Computed values

HSE predicts that YAlN2(010) (space group Pna2_1) (10.5 Å film) has an ionisation energy of 4.5 eV.

HSE predicts that the (11-20) surface of dilithium peroxide (LiO) (space group P-6m2) (7.8 Å film) has an ionisation energy of 4.9 eV.

HSE gives BaTeSe2(001) (space group C2/c) (10.8 Å film) an ionisation energy of 5.3 eV.

PBEsol+D3(BJ) gives antifluorite magnesium methanide(110) (11.5 Å film) an ionisation energy of 4.0 eV.

r²SCAN predicts that Ga3Al3Sb2PAs3(010) (space group Cm) (6.1 Å film) has an ionisation energy of 5.4 eV.

MGGAC gives a sheet of GaS2 (space group P-1) (1 layer) an ionisation energy of 5.6 eV.

r2SCAN+rVV10 gives neutral V_Se (next to 2 Sn and 1 Ti) in a sheet of TiSnS3Se (36-atom cell) (remark: doubtful) an ionisation energy of 5.7 eV.

r²SCAN gives the (001) surface of RuInO4 (space group P2/c) (10.4 Å film) (remark: not the ground state) an ionisation energy of 5.9 eV.